When the ligand transfer O* + BBr3 → O-BBr2* + Br*, which hands Br to a top Si atom (originally bonded to 4 O) on amorphous SiO2 (1.4 free OH per nm²) (periodic surface cell, 1.45 nm² in area) is calculated with r2SCAN+rVV10 (remark: one patch of a glass that a learned potential made; the site is in a strained three-membered ring; the surface is metastable, as it has a lower form), the equilibrium length of the newly formed Br-Si bond in the optimized product structure is 2.25 Å and the equilibrium length of the newly formed B-O bond in the optimized product structure is 1.32 Å.